Simulation summary

HfSiO$_{4}$ (hafnium silicate) (I4$_{1}$/amd), B$_\text{Si}$ center, spin state with total moment 2 μB for defect charge +1 and 1 μB for defect charge 0 / HISS (remark: the same atoms are lower as another defect; this method missed its lab check) / ε(+/0) − E$_{v}$: 1.22 eV / E$_{c}$ − ε(+/0): 6.99 eV
clean hexagonal La$_{2}$O$_{3}$(0001) surface after substitution of 5.8 O nm⁻² by 2 F each, 1.20 nm² slab cell / r2SCAN+rVV10 (remark: a rebuilt layer, which a real surface needn't reach; the slab may be too thin) / average Bader charge, before surface modification, on surface La atoms that receive 3 added F: 2.09 e / ⟨q$_{Bader}$⟩ after modification, surface La coordinated by 3 added F: 2.17 e / initial mean bond distance to back-bonded O neighbours, intact bonds, for surface La that takes up 3 added F: 2.594 Å / mean La–O back-bond length after modification, intact back bonds of surface La bonded to 3 added F: 2.390 Å
interstitial H near the orthorhombic Hf$_{0.5}$Zr$_{0.5}$O$_{2}$(100)/amorphous Al$_{2}$O$_{3}$ interface, 3.5 Å from interface 1 in a-Al$_{2}$O$_{3}$, bonded to 1 O for q = +1 and to 2 Al for q = -1 / HISS (remark: one site in one model; one charge is only metastable; its depth differs with its charge; the same calculation in HSE06 missed its lab check) / position of the +1/0 level above the valence-band top of orthorhombic Hf$_{0.5}$Zr$_{0.5}$O$_{2}$: 6.50 eV
an S vacancy with added H near the interface of h-BN on monolayer MoS2, 1.5 Å into the monolayer MoS2 from interface 1 / HSE06+D3(BJ) (remark: one site in one model; includes a wider rearrangement of the stack; this method missed its lab check) / +1/0 transition energy above the valence-band top of single-layer MoS$_{2}$: 0.75 eV / 0/-1 transition energy above the valence-band top of single-layer MoS$_{2}$: 1.41 eV